First-principles data

- YAlCO in R-3m, (11-20) surface, 3.4 Å film: HSEsol ionization energy 3.73 eV
- SnSSe, neutral S antisite on the Se site in a sheet, supercell of 24 atoms: rSCAN ionization energy 6.78 eV
- K3VO4 in I-42m, (100) surface, 8.3 Å film: DFT-r2SCAN ionization energy 5.20 eV
- thallium hexafluorogermanate (11-20) in P-3m1, no. 164, 8.7 Å thick film: DFT-HSE06 ionization energy 8.54 eV